- Co₂FeZr (space group #166): HSE06 calculated band gap 0.00 eV